First-principles data

Crystal  Symmetry  Case  Theory  Remark  Result
hexagonal tungsten carbide  P-6m2  vacancy-mediated migration of Si, on W's site, paired with a vacancy of W  PBEsol on r2SCAN geometries  not checked against measurements; activation energies built on it missed their lab check  barrier to migration parallel to the (001) plane 3.49 eV; E_m (3D), upper bound 4.23 eV; highest transition-state energy among the impurity hops, referenced to the ground-state impurity–vacancy complex 0.41 eV
bixbyite yttrium oxide  -  Si hopping between interstitial positions, path: the lowest for long-range travel, charge +4  DFT-HSE06  not checked against measurements  barrier height for migration 3.17 eV; pressure derivative of the migration barrier, dE_m/dP -4.3 Å3; minimum ∂E_m/∂ε_biax over orientations, (001) plane, tensile strain positive -35 meV/%; dE_m/dε for in-plane biaxial strain, (001) plane (ε > 0 in tension, max. over orientations) 86 meV/%; minimum strain derivative of the migration barrier over orientations, uniaxial stress along [110] (tensile strain positive) -54 meV/%; largest (most positive) strain coefficient of the migration energy among orientations, under uniaxial tension along [110] 90 meV/%
wurtzite zinc oxide  P6₃mc  Ag hopping between interstitial positions, path: the lowest for long-range travel within one plane, charge +1  DFT-r2SCAN  not checked against measurements  barrier height for migration 0.44 eV
rock-salt magnesium oxide  -  Cl hopping between interstitial positions, path: the lowest for long-range travel, charge +1  DFT-r2SCAN  not checked against measurements  barrier height for migration 2.08 eV; pressure derivative of the migration barrier, dE_m/dP -0.7 Å3; minimum ∂E_m/∂ε_biax over orientations, (001) plane, tensile strain positive -147 meV/%; dE_m/dε for in-plane biaxial strain, (001) plane (ε > 0 in tension, max. over orientations) 89 meV/%; minimum strain derivative of the migration barrier over orientations, uniaxial stress along [110] (tensile strain positive) -135 meV/%; largest (most positive) strain coefficient of the migration energy among orientations, under uniaxial tension along [110] 43 meV/%
hexagonal Ta₅N₆  P6₃/mcm  Cu hopping between interstitial positions  PBEsol on r2SCAN geometries  not checked against measurements  barrier to migration parallel to the (001) plane 3.66 eV; E_m (3D), upper bound 8.94 eV; highest saddle-point energy along the Cu diffusion path relative to bulk Cu 6.31 eV
hcp ruthenium  P6₃/mmc  Re–vacancy pair moving on the Ru sublattice, path: the lowest for long-range travel  DFT-PBEsol  -  barrier height for migration 2.48 eV
cubic cobalt disilicide  Fm-3m  Siᵢ  DFT-r2SCAN  this method missed its lab check on diffusion in compounds; its lowest form is Si on Co's site plus Co interstitial  barrier height for migration 2.88 eV; E_a of diffusion including the defect formation energy, stoichiometric compound at 300 °C 4.34 eV; migration barrier E_m (reference: lowest metastable intermediate on the minimum-energy path) 1.96 eV
MoSi2  I4/mmm  Li migration by the vacancy mechanism, on Si's site, paired with a vacancy of Si  optB86b-vdW on r2SCAN geometries  not checked against measurements; activation energies built on it missed their lab check  barrier to migration parallel to the (001) plane 0.34 eV; E_m (3D), upper bound 1.80 eV; highest transition-state energy among the impurity hops, referenced to the ground-state impurity–vacancy complex 0.09 eV